First-principles data

DFT (r2SCAN) predicts that BaTe$_{2}$O$_{7}$ in Imma has a formation energy of -1.50 eV/atom.
r2SCAN+rVV10 gives ScIrS$_{3}$ in P$\bar{1}$ a density of 5.79 g/cm³, an energy above competing phases of 46 meV/atom and a cohesive energy of 5.53 eV/atom.
DFT (r2SCAN) predicts that KVO$_{3}$ in Pbcm has a density of 2.93 g/cm³, an energy above competing phases of -19 meV/atom and a cohesive energy of 5.35 eV/atom. Experiment gives it a density of 2.9 g/cm³ (orthorhombic, directly measured).
derived from r2SCAN and from the RPA on formation and cohesion (on r2SCAN's orbitals) predicts that SrMnO$_{4}$ in I4$_{1}$/a has an excess of the RPA's formation energy over the functional's of 0.11 eV per atom.